Computed values

compound & system & method & remark & result \\
\hline
amorphous indium gallium zinc oxide with an atomic ratio of In:Ga:Zn = 2:3:1 & In atom (bonded to 5 O; to 4 O without the defect; 3.83 Å from the defect) at an O vacancy holding one H (charge +1; as H on metal; the missing O was bonded to 2 Ga and 1 Zn; nearest metals Ga at 1.7 Å, Zn at 2.2 Å, Ga at 2.2 Å, Zn at 2.8 Å and Ga at 3.2 Å) & HSE06 on r2SCAN geometries & such values missed their lab check, which had only other elements; a learned potential made the glass; includes a lasting rearrangement of the glass & C_Q (e²qQ/h) of ¹¹⁵In -306 MHz \\
amorphous indium gallium zinc oxide with an atomic ratio of In:Ga:Zn = 2:1:3 & In atom (bonded to 5 O; 2.81 Å from the defect) at interstitial H (charge +1; as a hydroxyl; nearest metals Zn at 2.6 Å, Ga at 2.8 Å, In at 2.8 Å, In at 2.8 Å and Ga at 2.9 Å) & HSE06 on r2SCAN geometries & such values missed their lab check, which had only other elements; a learned potential made the glass; includes a lasting rearrangement of the glass & C_Q (e²qQ/h) of ¹¹⁵In 214 MHz \\
amorphous InGaZnO$_{4}$ quenched at 3 K/ps & In atom (bonded to 5 O; 2.62 Å from the defect) (the higher in coupling of 2 such) at interstitial H (charge +1; as a hydroxyl; nearest metals In at 2.6 Å, In at 2.6 Å, In at 2.6 Å, Zn at 2.7 Å and Zn at 3.0 Å) & r2SCAN meta-GGA & such values missed their lab check, which had only other elements; a learned potential made the glass & C_Q (e²qQ/h) of ¹¹⁵In -210 MHz; η$_{Q}$ 0.69 \\
amorphous indium gallium zinc oxide with an atomic ratio of In:Ga:Zn = 3:1:1 & In atom (bonded to 5 O; 3.61 Å from the defect) at interstitial H (charge +1; as a hydroxyl; nearest metals Ga at 2.4 Å, Zn at 2.4 Å, Zn at 2.7 Å, In at 3.0 Å and In at 3.2 Å) & LAK on r2SCAN geometries & such values missed their lab check, which had only other elements; a learned potential made the glass & C_Q (e²qQ/h) of ¹¹⁵In -323 MHz \\